Computed values

Task: estimate the one-shot HSE06 on r²SCAN+rVV10 orbitals and geometries result for a freestanding anatase (I41/amd) TiO2 (101) slab with 6 cation layers (2×1 cell, bare, doped with 1 Si for Ti per 39 Å² cell, dopants in the second cation layer) (remark: not checked against measurements; one-shot gaps come out too wide in this compound; the k-mesh can miss a band edge).
Answer: electron affinity (face near the dopants) 4.22 eV, electron affinity (far face) 4.23 eV and calculated band gap (counting any surface states) 4.15 eV

Q: What does HSE06 ΔSCF on r²SCAN+rVV10 geometries give for an N atom (in C16H41N4Ta; bonded to C and Ta) of reacted Ta(NtBu)(NEt2)3 (turned into C16H41N4Ta (with H2 from the slab, on O)) on amorphous Al2O3 with 7.2 OH per nm² (coverage 0.45 per nm²) (remark: its lab check passed, but had no case like this; one small patch, and a learned potential made the glass; the surface is metastable, as it has a lower form; other products may be lower)?
A: The core-level N 1s binding energy (from the vacuum level of the adsorbate-free surface, calibrated to one measured line) is 401.64 eV.

Q: What does HSE06 + transition-state theory with a kT/h prefactor give for a near-interfacial V_O center in the SiO2 (amorphous)/β-Ga2O3(-201) stack (2.9 Å into the β-Ga2O3 from interface 1, total charge +2, reaction: H in the O vacancy + H on a nearby anion → the vacancy + H2) (remark: one path at one site in one model; not checked against measurements)?
A: The log10 of the zero-point-corrected forward rate per second (at 125 °C) is 6.6, the log10 of the zero-point-corrected forward rate per second (at 400 °C) is 9.4, the log10 of the zero-point-corrected reverse rate per second (at 125 °C) is 8.7 and the log10 of the zero-point-corrected reverse rate per second (at 400 °C) is 10.7.

Task: estimate the rev-vdW-DF2 result for the reaction Ni(tmeda)Cl2* → Ni(CH3N(CH2)CH2CH2N(CH3)CH3)Cl2* + H* on Ni/Si-terminated NiSi(111) precovered with 5.2 Cl per nm² (1.54 nm² cell, tmeda: tetramethylethylenediamine) (remark: the layer rearranges into a higher form than its reference, and a lower one may exist; the search may have missed a lower arrangement of the layer).
Answer: C-H distance in the transition state (breaking bond) 1.76 Å, magnitude of the transition state's imaginary frequency (rigid slab) 909 cm-1, net Bader charge on the adsorbate in the transition state -0.45 e and zero-point correction to the forward barrier -0.15 eV